According to PBEsol, substitutional Nb on the Zr site (Nb_Zr) in TiZrN2 in #12 (25% Nb substitution) has an average DOS within approximately ±0.4 eV of the Fermi level of 0.399 states/eV per atom.
At the PBE level, substitutional P on the Se site (P_Se) in NbSSe in #164 (on 1 of 8 sublattice sites) shows an average DOS within approximately ±0.4 eV of the Fermi level of 0.682 states/eV per atom.
At the rev-vdW-DF2 level, MoPI in #186 shows an average DOS within approximately ±0.4 eV of the Fermi level of 0.363 states/eV per atom.
According to r2SCAN+rVV10, substitutional Te on the S site (Te_S) in WTaSSe3 in #156 (on 1 of 4 sublattice sites) has an average DOS within approximately ±0.4 eV of the Fermi level of 0.321 states/eV per atom.
According to PBEsol, a neutral Co-on-Ni antisite defect (Co_Ni) in NiCoSi4 in #166 (24 atoms per supercell) has an average DOS within approximately ±0.4 eV of the Fermi level of 0.222 states/eV per atom.
According to PBE, a neutral Ge-site vacancy (V_Ge) in W5Ge3 in #193 (32 atoms per supercell) has an average DOS within approximately ±0.4 eV of the Fermi level of 0.636 states/eV per atom.
According to r2SCAN, B substituting for C (site 1 of 6) in GeSi3C3Sn in Pm (8.33% B) has an average DOS within approximately ±0.4 eV of the Fermi level of 0.060 states/eV per atom.
At the optB88-vdW level, a neutral C interstitial (C_i) in Ti2SiGe in #187 (36 atoms per supercell) shows an average DOS within approximately ±0.4 eV of the Fermi level of 0.576 states/eV per atom.